Simulation summary

Q: What does LAK give for PbSn3Se3S in Amm2 (remark: doubtful: it relaxed to a cell whose proportions differ from the given one's by over 8%)?
A: The orientationally averaged effective hole mass (harmonic average) is 0.496 m_e and the ΔE_mix vs. Cmmm PbSn₃Se₄ and Cmmm PbSn₃S₄ is -35.83 meV atom⁻¹.